- Lu₃CuAg₂O₆ [C2/m, No. 12]: r²SCAN+rVV10 mixing enthalpy with respect to R3̄m LuCuO₂ and R3̄m LuAgO₂ 15.07 meV/atom